| Compound | Space group | Case | Method | Remark | Result |
|---|---|---|---|---|---|
| L12 TaCo3 | Pm-3m | - | WC | - | electronic DOS in a window of about ±0.4 eV centered on the Fermi energy 1.078 states/eV per atom |
| Al1 N2 Sc1 (001) | P4/nmm | film thickness 8.4 Å | DFT-PBEsol | - | electron affinity (EA) 2.4 eV |
| Al3 Ga1 Se6 | Cm | - | DFT-HSE06 | - | theoretical density 3.701 g/cm^3; average nearest-neighbor distance 2.372 angstrom; cell parameter a 13.18 angstrom; length of lattice vector b 7.085 angstrom; unit-cell edge length c 7.109 angstrom; angle between the a and c axes of the conventional cell 122.4 deg |
| B1 C1 Fe3 Ho1 | P6₃/mmc | - | DFT-r2SCAN | - | electronic DOS in a window of about ±0.4 eV centered on the Fermi energy 1.056 states/eV per atom; spin polarisation near the Fermi level -72.31 %; largest local spin magnetic moment μ_spin 3.491 μ_B; alloy formation enthalpy from the P6/mmm parent compounds HoFe₃B₂ and HoFe₃C₂ 18.86 meV/atom |
| VMo4Si10 | I4/mmm | As substituting for Si (site 1 of 5), 10% As | PBEsol+DMFT | - | largest lasting magnetic moment of any d shell in the paramagnetic regime 0.112 μ_B; largest instantaneous d-shell magnetic moment 1.818 μ_B |
| Zr2TiMoSe8 | C2/m | - | OFR2 | doubtful: it includes the strain energy of another functional's geometry | formation enthalpy -1.1 eV per atom |
| Au1 Ba1 Mg2 | Cmcm | - | PET-OMAD-S (machine-learned potential) | - | lowest q = 0 optical phonon frequency ν_opt (minus sign if imaginary) 48.22 cm⁻¹ |
| BaIr2Sn2 | Fddd | (010) surface, 11.5 Å film | DFT-r2SCAN | - | average nearest-neighbor distance 2.750 angstrom; geometric slab thickness excluding atomic radii 10.18 angstrom; shortest interatomic distance 2.559 angstrom |
| TiNi3Si4 | Pm | neutral Si vacancy (site 3 of 4), 32-atom cell, from the pure elements | DFT-r2SCAN | - | energy of formation 1.9 eV |
| Cs1 Sb2 Tl1 Zn2 | P3̄m1 | - | DFT-r2SCAN | - | formation enthalpy -0.3 eV per atom |
| Al3 Ga3 In1 P7 | R3m | - | DFT-r2SCAN | - | cell parameter a 3.906 angstrom; unit-cell edge length c 67.16 angstrom |
| MoCr4Ir | F-43m | neutral Mo-on-Ir antisite, 24-atom cell | SCAN | - | electronic DOS in a window of about ±0.4 eV centered on the Fermi energy 1.011 states/eV per atom |
| Al1 In1 Sc1 Y1 | F4̄3m | - | DFT (LDA) | - | electronic DOS in a window of about ±0.4 eV centered on the Fermi energy 0.608 states/eV per atom |
| N4 Y1 Zr4 (001) | I4/m | film thickness 6.8 Å | DFT-r2SCAN | - | E_surf 1.5 J m⁻² |
| Ge2 Hf1 Rh3 | P6₃/mmc | Nb on the Hf site, site fraction 1/6 | DFT-r2SCAN | - | substitution energy E_sub 1.5 eV |
| Ca2MgAsBi | Cmc21 | - | DFT-PBEsol | - | hole effective mass (harmonic mean over directions) 0.331 m0 |
| VO2 | I4/m | (110) surface, 14.1 Å film | DFT-r2SCAN | - | electronic DOS in a window of about ±0.2 eV centered on the Fermi energy 0.312 states/eV per atom; spin polarisation near the Fermi level 100 %; largest local spin magnetic moment μ_spin 1.023 μ_B |
| Ir3 Sn4 (101̄1) | R3̄m | film thickness 7.1 Å | rev-vdW-DF2 | - | vacuum work function 4.5 eV |
| thallous carbonate (Tl₂CO₃) | C2/m | (001) facet, film thickness 6.4 Å | TM | - | ionization potential 5.3 eV |
| Y2SnC | R-3m | (11-20) surface, 7.2 Å film | r2SCAN+D3(BJ) | doubtful | electronic DOS in a window of about ±0.2 eV centered on the Fermi energy 0.307 states/eV per atom |
| Br1 Co1 Te1 | Pmmn | neutral Br on the Te site, 24 atoms/cell | r2SCAN+rVV10 | - | electronic DOS in a window of about ±0.4 eV centered on the Fermi energy 0.461 states/eV per atom; spin polarisation near the Fermi level -7.79 %; total magnetization of the cell 1.688 μ_B; largest local spin magnetic moment μ_spin 0.687 μ_B |
| Ag4 S3 Se1 Te4 Y4 | Cm | - | DFT-HSE06 | doubtful: it includes the strain energy of another functional's geometry | alloy formation enthalpy from the R3̄m parent compounds YAgSeTe and YAgSTe 3.531 meV/atom |
| ScIn3Al4N8 | P3m1 | Cd substituting for Al (site 2 of 4), 25% Cd | DFT-r2SCAN | doubtful: the moment doesn't fit the electron count, so bands are partly filled on this k-mesh | total magnetization of the cell 0.900 μ_B; largest local spin magnetic moment μ_spin 0.611 μ_B |
| Ag2 Al2 O3 S1 | C2 | - | DFT-PBEsol | - | electron effective mass 0.26 m0 |